Computed values

## an antiparallel bilayer of SnSe2 on HfSe2 in AbC CbA stacking, sites lettered from the bottom, anions in capitals, strained to a common lattice
r2SCAN+rVV10 results
remark: not checked against measurements
E_tot − E_tot(AbC AcB stacking): 75.59 meV per unit cell
d_int (distance between the layers' facing atomic planes): 3.774 Å
potential step (top vacuum minus bottom vacuum): 46.8 mV

## 4H-carborundum [P63mc], N at an interstitial site, 4H polytype, charge 0, spin 1/2, about Cs symmetry, nucleus: Si with 4 C at 1.87 to 1.89 Å, 3.09 Å from the atom with the most spin
PBEsol on HSE06 geometries results
remark: the isotropic part lacks core polarization
Si-29 contact hyperfine constant: -10.5 MHz
²⁹Si dipolar hyperfine coupling T (A∥ = a_iso + 2T): -0.67 MHz

## a free-standing (-111) film of 6 cation layers cut from monoclinic (P21/c) HfO2, bare, doped with 2 Al for Hf and 1 O vacancy per 44 Å² cell, dopants in the outermost cation layer
r2SCAN on r2SCAN+rVV10 geometries results
remark: the same calculation in r2SCAN+rVV10 missed its lab check
energy change on moving Al from the slab center to the given site (negative if downhill): -0.695 eV per Al

## amorphous SiO2 surface with OH at an areal density of 4.1 nm⁻², surface O atom (bonded to Si, and to Hf of the adsorbate; 0.5 Å below the adsorbate-free surface's top heavy atom; one of 2 alike) beside the adsorbed product of the step O-H* + O-HfBr3* → (O)2HfBr2* + HBr (earlier: HfBr4 binds at O-H and loses Br as HBr), surface coverage 0.69 nm⁻²
PBEsol ΔSCF on r2SCAN+rVV10 geometries results
remark: its lab check passed, but had no case like this; one small patch, and a learned potential made the glass; the surface is metastable, as it has a lower form; the product may have lower forms
E_B(O 1s) (adsorbate-free surface E_vac = 0, calibrated to one experimental line): 537.56 eV
binding energy offset of the oxygen 1s photoemission peak from the substrate's own peak: -0.60 eV

## monoclinic HfO2 [P21/c], As on Hf's site, in its lowest form at each charge
r²SCAN results
remark: not checked against measurements
relaxation volume for q = -1, E_F at the VBM: 7.5 Å3
relaxation volume ΔV_rel of the -1 charge state, Fermi energy at the conduction band edge: 6.7 Å3
change in formation energy per unit tensile biaxial strain in the (001) plane for charge state -1 with the Fermi level at the valence band maximum: -84 meV/%
strain coefficient of the formation energy for uniaxial stress along [100], tension positive, charge state q = -1, E_F = VBM: -96 meV/%

## OAc⁻ + Sn(OAc) fragmentation channel in DEA to gaseous Sn(OAc)2
ωB97M-V//ωB97X-D3(BJ) results
remark: not checked against measurements
0 K thermochemical threshold energy: 1.03 eV

## cubic tantalum(IV) carbide, Ta vacancy
RPBE results
remark: not checked against measurements
trace of the relaxation volume tensor: -2.7 Å3
dE_f/dε for biaxial strain in the (001) plane, tension positive: 86 meV/%
strain derivative of the defect formation energy under uniaxial tension along [100]: 37 meV/%

## low-density a-InGaZnO4 model with ρ = 4.75 g·cm⁻³, O atom (bonded to 2 Ga and 1 Zn; 2.88 Å from the defect) at interstitial H (charge -1; as a hydroxyl; nearest metals Zn at 2.5 Å, In at 2.9 Å, Ga at 3.3 Å, Ga at 3.4 Å and Zn at 3.6 Å)
r²SCAN results
remark: such values missed their lab check; a learned potential made the glass; it may ionize in a larger cell; metals trap two of the electrons, and in HSE06 such forms are almost never as stable as charge +1
electric quadrupole coupling constant C_Q of the O-17 nucleus: 5.69 MHz
quadrupolar asymmetry parameter η_Q: 0.17